Simulation summary

We ran DFT (r2SCAN) on HfGa26As27 in F-43m and found that its magnetic moment is 0.02 Bohr magnetons per atom. When MgC in Fm-3m is calculated with DFT (r2SCAN), the magnetic moment is 0.00 Bohr magnetons per atom. We ran r2SCAN+U on Ca<sub>8</sub>BiMo<sub>15</sub>O<sub>32</sub> in C2/m, #12 and found that its magnetic moment is 0.05 Bohr magnetons per atom. We ran r2SCAN+rVV10 on Ag2Al2TeSe3 in C2 and found that its magnetic moment is 0.00 Bohr magnetons per atom. We ran DFT (r2SCAN) on La<sub>6</sub>Mg<sub>22</sub>Al in Fm-3m, #225 and found that its magnetic moment is 0.00 Bohr magnetons per atom. When gamma TiAl is calculated with DFT-PBEsol, the magnetic moment is 0.00 Bohr magnetons per atom. When ScCu<sub>2</sub> in I4/mmm, #139 is calculated with DFT (r2SCAN), the magnetic moment is 0.00 Bohr magnetons per atom. When ZrTi in Pmma, #51 is calculated with DFT (r2SCAN), the magnetic moment is 0.00 Bohr magnetons per atom. When LuMoO<sub>4</sub>Cl in P-1, #2 is calculated with hybrid DFT (HSE06), the magnetic moment is 0.00 Bohr magnetons per atom. When Sr<sub>2</sub>Mg<sub>2</sub>Al<sub>15</sub> in R-3m, #166 is calculated with DFT (r2SCAN), the magnetic moment is 0.00 Bohr magnetons per atom. When Nb6RhAu in Pm-3 is calculated with DFT (r2SCAN), the magnetic moment is 0.00 Bohr magnetons per atom. When MgZrN<sub>2</sub> in P3m1, #156 is calculated with DFT (r2SCAN), the magnetic moment is 0.00 Bohr magnetons per atom. We ran HSE06+D3 on AgHg<sub>2</sub>InTe<sub>4</sub> in I-42m, #121 and found that its magnetic moment is 0.00 Bohr magnetons per atom. We ran hybrid DFT (HSE06) on Ba8Ga8O19 in C2/m and found that its magnetic moment is 0.00 Bohr magnetons per atom. We ran DFT (r2SCAN) on Sr<sub>23</sub>PbNb<sub>4</sub>O<sub>32</sub> in Cm, #8 and found that its magnetic moment is 0.00 Bohr magnetons per atom. We ran hybrid DFT (HSE06) on ZnMnF<sub>6</sub> in Fm-3m, #225 and found that its magnetic moment is 0.00 Bohr magnetons per atom. In experiments on ZnMnF6 (phase not stated), the saturation moment per atom is 0.359 μB (4.2 K). When C49-TiSi<sub>2</sub> is calculated with r2SCAN-L, the magnetic moment is 0.00 Bohr magnetons per atom. When Ti<sub>4</sub>V<sub>3</sub> in P2<sub>1</sub>/m, #11 is calculated with DFT-PBEsol, the magnetic moment is 0.00 Bohr magnetons per atom. When Sr<sub>8</sub>Pt<sub>7</sub>TiTe<sub>8</sub>O<sub>48</sub> in P312, #149 is calculated with r2SCANh, the magnetic moment is 0.00 Bohr magnetons per atom. When K2Pd2Ge in I4/mmm is calculated with r2SCAN+rVV10, the magnetic moment is 0.00 Bohr magnetons per atom. When inverse spinel Mn<sub>2</sub>FeO<sub>4</sub> in Imma, #74 is calculated with DFT (r2SCAN), the magnetic moment is 0.57 Bohr magnetons per atom. In the lab, Mn2FeO4 (spinel) shows a saturation moment per atom of 0.221 μB. When Li3Sr2Ge5 in Ibam is calculated with DFT (r2SCAN), the magnetic moment is 0.00 Bohr magnetons per atom. We ran DFT (r2SCAN) on CaLa<sub>2</sub>SnO<sub>6</sub> in R3, #146 and found that its magnetic moment is 0.00 Bohr magnetons per atom. We ran DFT (r2SCAN) on KNaLaTaO<sub>5</sub> in P4/nmm, #129 and found that its magnetic moment is 0.00 Bohr magnetons per atom.